Computed values

Within transition-state theory on r²SCAN+rVV10, the reaction Ru(tmm)(CO)3 → Ru(tmm)(CO)2* + CO (Ru(tmm)(CO)3 = tricarbonyl(trimethylenemethane)ruthenium) at a full inhibitor layer of acetic acid (bound by AcOH + OH* → C2H3O2* + H2O; 4.1 per nm²), less one molecule per cell, on a-MoO3 with 4.1 OH/nm² (Mo native oxide model) (10 Pa gas pressure, 1.46 nm² cell) (remark: not checked against measurements; a structure isn't fully relaxed; from a constrained structure, not a true saddle; one patch of a glass that a learned potential made; the reference layer relaxed to a lower form; with estimated vibrations) is found to have a log10 of the forward prefactor in s⁻¹ at 250 °C, with the adsorbed state as the initial state of 13.5 and a log10 of the rate constant from the adsorbed state in s⁻¹ at 250 °C of -3.3.
The reaction EtOH → OEt* + H* (by O-H scission; EtOH = ethanol) on Cu2O(100) with 5.6×10¹⁴ cm⁻² bridging OH (copper native oxide model) (10 Pa gas pressure, 1.43 nm² cell) was studied in transition-state theory on r²SCAN+rVV10 (remark: this method missed its lab check on sticking probabilities; with estimated vibrations), where its log10 of the forward prefactor in s⁻¹ at 250 °C, with the adsorbed state as the initial state equals 11.8 and its log10 of the rate constant from the adsorbed state in s⁻¹ at 250 °C equals 5.9.
The reaction [S]* + SiH(NMe2)3 → NMe2* + [S]SiH(NMe2)2* (SiH(NMe2)3 = tris(dimethylamino)silane) at a full inhibitor layer of butanethiol (bound by BuSH → C4H9* + S* + ½ H2; 2.7 per nm²) on bare W(110) surface (10 Pa gas pressure, 1.48 nm² cell) was studied in transition-state theory on r²SCAN+rVV10 (remark: not checked against measurements; an unconfirmed saddle; with estimated vibrations), where its log10 of the forward prefactor in s⁻¹ at 250 °C, with the adsorbed state as the initial state equals 10.3 and its log10 of the rate constant from the adsorbed state in s⁻¹ at 250 °C equals -20.1.
The reaction HfCp(NMe2)3 → Hf(C5H5)(NMe2)2* + NMe2* (HfCp(NMe2)3 = (cyclopentadienyl)tris(dimethylamido)hafnium) at a full inhibitor layer of pyridine (bound by pyridine → pyridine*; 2.5 per nm²) on bare Ru(0001) surface (10 Pa gas pressure, 1.57 nm² cell) was studied in transition-state theory on r²SCAN+rVV10 (remark: not checked against measurements; the inhibitors move aside, over an unknown barrier; with estimated vibrations), where its log10 of the forward prefactor in s⁻¹ at 250 °C, with the adsorbed state as the initial state equals 8.4 and its log10 of the rate constant from the adsorbed state in s⁻¹ at 250 °C equals -7.8.
The reaction Hf(NEtMe)4 → HfC12H32N4(H)* (in which the surface's O-H bond parts, with what it took from the surface in brackets; Hf(NEtMe)4 = tetrakis(ethylmethylamido)hafnium) at a full inhibitor layer of aniline (bound by aniline + OH* → C6H6N* + H2O; 4.2 per nm²) on amorphous HfO2 with 6.7 OH per nm² (1.19 nm² cell, gas at 10 Pa) was studied in transition-state theory on r²SCAN+rVV10 (remark: not checked against measurements; a surface atom is drawn up, over an unknown barrier; an unconfirmed saddle; crowded by its periodic images; one patch of a glass that a learned potential made; with estimated vibrations), where its log10 of the forward prefactor in s⁻¹ at 250 °C, with the adsorbed state as the initial state equals 9.4 and its log10 of the rate constant from the adsorbed state in s⁻¹ at 250 °C equals -9.7.
The reaction [C6H4N3]* + Ru(EtCp)2 → EtCp* + [C6H4N3]Ru(EtCp)* (Ru(EtCp)2 = bis(ethylcyclopentadienyl)ruthenium) at a full inhibitor layer of benzotriazole (bound by benzotriazole → C6H4N3* + ½ H2; 5.0 per nm²) on clean TiN(100) (10 Pa gas pressure, 1.78 nm² cell) was studied in transition-state theory on r²SCAN+rVV10 (remark: not checked against measurements; a surface atom is drawn up, over an unknown barrier; from a constrained structure, not a true saddle; its electronic state is in doubt; with estimated vibrations), where its log10 of the forward prefactor in s⁻¹ at 250 °C, with the adsorbed state as the initial state equals 13.5 and its log10 of the rate constant from the adsorbed state in s⁻¹ at 250 °C equals -108.7.
The reaction Hf(NMe2)4 → C8H23HfN4* + H* (by C-H scission; Hf(NMe2)4 = tetrakis(dimethylamido)hafnium) at a full inhibitor layer of acetylacetone (enol) (bound by Hacac → C5H7O2* + ½ H2; 2.4 per nm²) on bare Pt(111) surface (10 Pa gas pressure, 1.67 nm² cell) was studied in transition-state theory on r²SCAN+rVV10 (remark: not checked against measurements; with estimated vibrations), where its log10 of the forward prefactor in s⁻¹ at 250 °C, with the adsorbed state as the initial state equals 13.1 and its log10 of the rate constant from the adsorbed state in s⁻¹ at 250 °C equals 7.9.
Within transition-state theory on r²SCAN+rVV10, the reaction [C11H19O2]* + HfCl4 → Cl* + [C11H19O2]HfCl3 at a full inhibitor layer of 2,2,6,6-tetramethyl-3,5-heptanedione (enol) (bound by Hthd + OH* → C11H19O2* + H2O; 1.4 per nm²) on a-SiO2 with a surface OH coverage of 4.1 per nm² (10 Pa gas pressure, 1.45 nm² cell) (remark: not checked against measurements; an unconfirmed saddle; one patch of a glass that a learned potential made; the reference layer relaxed to a lower form; the slab has a lower form; with estimated vibrations) is found to have a log10 of the forward prefactor in s⁻¹ at 250 °C, with the adsorbed state as the initial state of 13.1 and a log10 of the rate constant from the adsorbed state in s⁻¹ at 250 °C of -9.6.
The reaction NH2* + iPrOH → OiPr* + NH3 (iPrOH = isopropanol) on amorphous Si3N4 with 4.3 NH2 and 4.3 NH per nm² (1.16 nm² cell, gas at 10 Pa) was studied in transition-state theory on r²SCAN+rVV10 (remark: this method missed its lab check on sticking probabilities; its edge-sharing tetrahedra may be unusually reactive; one patch of a glass that a learned potential made; the slab has a lower form; with estimated vibrations), where its log10 of the forward prefactor in s⁻¹ at 250 °C, with the adsorbed state as the initial state equals 11.7 and its log10 of the rate constant from the adsorbed state in s⁻¹ at 250 °C equals -3.1.
Within transition-state theory on r²SCAN+rVV10, the reaction [C6H13S]* + Ru(EtCp)2 → EtCp* + [C6H13S]Ru(EtCp) (Ru(EtCp)2 = bis(ethylcyclopentadienyl)ruthenium) at a full inhibitor layer of hexanethiol (bound by HexSH → C6H13S* + ½ H2; 6.1 per nm²), less one molecule per cell, on bare Cu(111) surface (10 Pa gas pressure, 1.48 nm² cell) (remark: not checked against measurements; a lower path may exist; an inhibitor lifts off the surface, over an unknown barrier; from a constrained structure, not a true saddle; with estimated vibrations) is found to have a log10 of the forward prefactor in s⁻¹ at 250 °C, with the adsorbed state as the initial state of 13.9 and a log10 of the rate constant from the adsorbed state in s⁻¹ at 250 °C of -43.6.
Within transition-state theory on r²SCAN+rVV10, the reaction Ru(EtCp)2 → Ru(EtCp)* + EtCp* (Ru(EtCp)2 = bis(ethylcyclopentadienyl)ruthenium) at a full inhibitor layer of 3-hexyne (bound by hexyne → C6H9* + ½ H2; 3.4 per nm²), less one molecule per cell, on bare Co(0001) (1.47 nm² cell, gas at 10 Pa) (remark: not checked against measurements; from a constrained structure, not a true saddle; with estimated vibrations) is found to have a log10 of the forward prefactor in s⁻¹ at 250 °C, with the adsorbed state as the initial state of 13.1 and a log10 of the rate constant from the adsorbed state in s⁻¹ at 250 °C of -13.5.
The reaction Ru(tmm)(CO)3 → Ru(tmm)(CO)2* + CO (Ru(tmm)(CO)3 = tricarbonyl(trimethylenemethane)ruthenium) at a full inhibitor layer of butylphosphonic acid (bound by BuPO3H2 + OH* → PC4H10O3* + H2O; 3.4 per nm²) on a-TiO2 with a surface OH coverage of 4.1 per nm² (10 Pa gas pressure, 1.46 nm² cell) was studied in transition-state theory on r²SCAN+rVV10 (remark: not checked against measurements; one patch of a glass that a learned potential made; with estimated vibrations), where its log10 of the forward prefactor in s⁻¹ at 250 °C, with the adsorbed state as the initial state equals 12.7 and its log10 of the rate constant from the adsorbed state in s⁻¹ at 250 °C equals -11.2.
The reaction [C2H3O2]* + MoCl5 → Cl* + [C2H3O2]MoCl4* at a full inhibitor layer of acetic acid (bound by AcOH + OH* → C2H3O2* + H2O; 4.5 per nm²) on hydroxylated m-ZrO2(-111), bridging OH coverage 4.5 nm⁻² (10 Pa gas pressure, 1.33 nm² cell) was studied in transition-state theory on r²SCAN+rVV10 (remark: not checked against measurements; an unconfirmed saddle; other bonds change too; with estimated vibrations), where its log10 of the forward prefactor in s⁻¹ at 400 °C, with the adsorbed state as the initial state equals 10.6 and its log10 of the rate constant from the adsorbed state in s⁻¹ at 400 °C equals 6.3.
The reaction aniline → NHPh* + H* (by N-H scission) on a-Ta2O5 with a surface OH coverage of 4.7 per nm² (10 Pa gas pressure, 1.27 nm² cell) was studied in transition-state theory on r²SCAN+rVV10 (remark: this method missed its lab check on sticking probabilities; one patch of a glass that a learned potential made; the slab has a lower form; with estimated vibrations), where its log10 of the forward prefactor in s⁻¹ at 250 °C, with the adsorbed state as the initial state equals 12.6 and its log10 of the rate constant from the adsorbed state in s⁻¹ at 250 °C equals 0.4.
The reaction N-H* + HfCp(OMe)3 → N-Hf(OMe)3* + CpH (HfCp(OMe)3 = (cyclopentadienyl)trimethoxohafnium) on AlN(0001) with θ(NH2) = 0.75 and θ(NH3) = 0.25 per top-layer Al atom (10 Pa gas pressure, 1.00 nm² cell) was studied in transition-state theory on r²SCAN+rVV10 (remark: this method missed its lab check on sticking probabilities; a lower path may exist; the polar slab has an unscreened field; with estimated vibrations), where its log10 of the forward prefactor in s⁻¹ at 250 °C, with the adsorbed state as the initial state equals 11.2 and its log10 of the rate constant from the adsorbed state in s⁻¹ at 250 °C equals -5.0.
The reaction MoO2Cl2 → MoO2Cl2* (between the inhibitors) at a full inhibitor layer of butanoic acid (bound by nPrCOOH → C4H7O* + O* + ½ H2; 3.9 per nm²) on bare Mo(110) (1.54 nm² cell, gas at 10 Pa) was studied in transition-state theory on r²SCAN+rVV10 (remark: not checked against measurements; a lower path may exist; from a constrained structure, not a true saddle; the inhibitors move aside, over an unknown barrier; the top may be a constrained point on the way into the layer; with estimated vibrations), where its log10 of the forward prefactor in s⁻¹ at 400 °C, with the adsorbed state as the initial state equals 13.9 and its log10 of the rate constant from the adsorbed state in s⁻¹ at 400 °C equals 5.3.
The reaction O-H* + HfCl4 → O-HfCl3* + HCl at a full inhibitor layer of acetylacetone (enol) (bound by Hacac + OH* → C5H7O2* + H2O; 3.6 per nm²) on a-Al2O3 with a surface OH coverage of 7.2 per nm² (10 Pa gas pressure, 1.11 nm² cell) was studied in transition-state theory on r²SCAN+rVV10 (remark: not checked against measurements; one patch of a glass that a learned potential made; the slab has a lower form; with estimated vibrations), where its log10 of the forward prefactor in s⁻¹ at 250 °C, with the adsorbed state as the initial state equals 13.1 and its log10 of the rate constant from the adsorbed state in s⁻¹ at 250 °C equals -8.8.
Within transition-state theory on r²SCAN+rVV10, the reaction PH2(tBu) → PH2* + tBu* (opening one of the surface's Si-Si bonds; PH2(tBu) = (tert-butyl)phosphine) on Si(100) (2×1) reconstructed surface with every dimer atom capped by one H (10 Pa gas pressure, 1.18 nm² cell) (remark: this method missed its lab check on sticking probabilities; with estimated vibrations) is found to have a log10 of the forward prefactor in s⁻¹ at 250 °C, with the adsorbed state as the initial state of 12.1 and a log10 of the rate constant from the adsorbed state in s⁻¹ at 250 °C of -8.0.
Within transition-state theory on r²SCAN+rVV10, the reaction HfCl4 → HfCl3* + Cl* at a full inhibitor layer of acetic acid (bound by AcOH + OH* → C2H3O2* + H2O; 5.7 per nm²) on OH-covered wurtzite CoO(0001) (5.7 bridging OH/nm²) as a model for the native oxide on Co (10 Pa gas pressure, 1.40 nm² cell) (remark: not checked against measurements; an unconfirmed saddle; with estimated vibrations) is found to have a log10 of the forward prefactor in s⁻¹ at 250 °C, with the adsorbed state as the initial state of 13.1 and a log10 of the rate constant from the adsorbed state in s⁻¹ at 250 °C of 4.3.